Simulation summary

[the study of adsorption in HSE06+D4 (starting from r2SCAN's structures)] Zr2Ir6B in Fm-3m, (111) surface: HSE06-D4 Ead of H = -1.02 eV
[the study of adsorption in HSE06+D4 (starting from r2SCAN's structures)] Zr5TaC6 in C2/m, (10-1) surface: HSE06-D4 Ead of H = -0.54 eV, adsorption energy E_ads of OH calculated using HSE06 with the D4 dispersion correction = -0.18 eV, HSE06-D4 adsorption energy of H relative to that of OH = -0.37 eV